Formula & Symmetry & System & Method & Density of states within about 0.4 eV of the Fermi energy [states/eV per atom] \\
\hline
Ni5Cu3In4 & P3m1, trigonal & 16 GPa & DFT-r2SCAN & 0.473 \\
Ti6Nb3FeRu2 & Cmmm, orthorhombic & -4.5% axial strain in the [100] direction & MS1 & 0.788 \\